Computed values

MS2 gives AlTa (space group Pm-3m) a density of states within about 0.2 eV of the Fermi level of 0.916 states/eV per atom.
AM05 gives ZrMoVN3 (space group Imm2) a density of states within about 0.2 eV of the Fermi level of 0.619 states/eV per atom.
DFT-PBEsol gives Ag3Pt (space group Pm-3m) a density of states within about 0.2 eV of the Fermi level of 0.298 states/eV per atom and a mean Fermi velocity of 8.173 10⁵ m/s.
DFT (LDA) predicts that Hf2IrMn3 (space group R-3m) (parallel magnetic moments) has a density of states within about 0.2 eV of the Fermi level of 1.439 states/eV per atom and a largest spin moment on one atom of 0.000 μB.
r2SCAN+rVV10 predicts that S6SnTaZr (space group Cm) has a density of states within about 0.2 eV of the Fermi level of 0.242 states/eV per atom, a shear modulus (Hill average) of 25.45 GPa, a Young's modulus (Hill average) of 62.26 GPa and a Poisson's ratio (Hill average) of 0.223.
r2SCAN+rVV10 gives CoV3 (space group Pm-3n) ([001] axis strained uniaxially by -3%) a density of states within about 0.2 eV of the Fermi level of 0.653 states/eV per atom, an energy relative to the unstrained cell of 14.63 meV/atom and a uniaxial stress, positive in tension of -12.76 GPa.
MGGAC gives Al3Ba2In5 (space group P-4m2) ((001) in-plane biaxial strain of +0.75%) (remark: doubtful) a density of states within about 0.2 eV of the Fermi level of 0.244 states/eV per atom.
DFT (r2SCAN) gives GaPt2 (space group P6_3/mmc) a density of states within about 0.2 eV of the Fermi level of 0.269 states/eV per atom.
DFT (LDA) predicts that TiNbMoAl2 (space group P-1) has a density of states within about 0.2 eV of the Fermi level of 0.760 states/eV per atom.
DFT-PBEsol gives Ru4V3Zn (space group R-3m) a density of states within about 0.2 eV of the Fermi level of 0.590 states/eV per atom, a shear modulus (Hill average) of 115.8 GPa, a Young's modulus (Hill average) of 303.3 GPa, an elastic constant C11 of 421.2 GPa, an elastic constant C12 of 187.2 GPa and an elastic constant C13 of 187.8 GPa.
DFT (LDA) gives Al2Hg5 (space group I4/mmm) (at p = 2.5 GPa) a density of states within about 0.2 eV of the Fermi level of 0.345 states/eV per atom.
rMS-RPBEl gives NiAs-type TeZr (space group P6_3/mmc) a density of states within about 0.2 eV of the Fermi level of 0.312 states/eV per atom and an energy relative to the P-6m2 structure of 57.85 meV/atom.
WC predicts that FeAlGe (space group P4/nmm) has a density of states within about 0.2 eV of the Fermi level of 0.601 states/eV per atom.
rVV10 predicts that 1T-NbSe2 ([1-100] axis strained uniaxially by +1.2%) has a density of states within about 0.2 eV of the Fermi level of 0.659 states/eV per atom, a mean Fermi velocity of 4.191 10⁵ m/s, an energy relative to the unstrained cell of 1.077 meV/atom and a uniaxial stress, positive in tension of 1.210 GPa.
rVV10 gives CoCu2In3 (space group P-3m1) a density of states within about 0.2 eV of the Fermi level of 0.422 states/eV per atom.
DFT-PBEsol gives TaTi5Pt2 (space group P-4m2) (on the lattice of TaTi5Fe2) a density of states within about 0.2 eV of the Fermi level of 0.880 states/eV per atom, a shear modulus (Hill average) of 97.63 GPa, a Young's modulus (Hill average) of 259.3 GPa, an elastic constant C11 of 434.2 GPa, an elastic constant C12 of 190.2 GPa and an elastic constant C13 of 154.2 GPa.